DFT results

| crystal | symmetry | system | functional | maximum first-shell bond length around sulfur [angstrom] | (100) out-of-plane strain [%] |
|---|---|---|---|---|---|
| Cu$_2$Sc$_2$STe$_3$ | C2, No. 5 | (100) biaxial strain, ε = +1% | r2SCAN meta-GGA | 2.438 | -0.783 |